Simulation summary

a-InGaZnO4 at a low density of 5.24 g/cm³, In atom (bonded to 5 O; 3.81 Å from the defect) at an O vacancy holding one H (charge +1; as H on metal; the missing O was bonded to 2 Ga and 1 Zn; nearest metals Ga at 1.7 Å, Zn at 1.8 Å, Ga at 2.8 Å, Zn at 3.4 Å and Ga at 3.7 Å) by r2SCAN (remark: not checked against measurements; a learned potential made the glass; the structure isn't a minimum in HSE06; includes a lasting rearrangement of the glass; without the cell's charged background, about 0.2 eV higher per unit of positive charge; with the core hole its sign may differ) → initial-state In 1s binding energy relative to the average for indium in the defect-free film 0.46 eV, initial-state In 1s core-level shift (CLS) from the same atom's binding energy in the pristine structure 0.26 eV